CuAu$_{3}$Al$_{2}$ (space group P4mm, tetragonal)
functional: DFT-r2SCAN
formation energy: -0.30 eV per atom

Y$_{15}$ThN$_{16}$ (space group Im$\bar{3}$m, cubic)
functional: DFT-r2SCAN
formation energy: -1.95 eV per atom